Simulation summary

compound	case	functional	length of the Al–P bond to the leaving group [angstrom]	imag. freq. (abs. value) [cm-1]	Al···F distance for the bond being formed [angstrom]	angle of the bond being formed to the leaving-group bond [°]
transition state 1 in the aqueous-phase Al–P scission of the AlP model cluster Al(OH)2(H2O)-PH2 by HF	3 further explicit waters, etchant at 1 mol/L, a path on which the metal first binds the new group; at this point: Al-F forms and 3 H transfers	B3LYP-D4/C-PCM	2.361	64	2.676	80